Simulation summary

Formula  System  Theory  Remark  Result
excess Bi atom in non-crystalline Ta50C25N25  relaxed from the largest voids, mean over sites  r²SCAN  this method missed its lab check; a learned potential made the glass; other atoms move most in some hops; an estimate, as the glass settled further at some sites; single hops understate the barrier to diffusion  solution energy at the easiest hop's saddle (against bulk Bi) 6.53 eV
excess Na atom in non-crystalline Ru72B28  relaxed from the largest voids, mean over sites  PBEsol on r²SCAN geometries  not checked against measurements; a learned potential made the glass; other atoms move most in some hops  solution energy at the easiest hop's saddle (against bulk Na) 4.72 eV
excess Bi atom in non-crystalline Ta50Si20N30  relaxed from the largest voids, mean over sites  RPBE on r²SCAN geometries  the same calculation in r2SCAN missed its lab check; a learned potential made the glass; an estimate, as the glass settled further at some sites; single hops understate the barrier to diffusion  solution energy at the easiest hop's saddle (against bulk Bi) 4.62 eV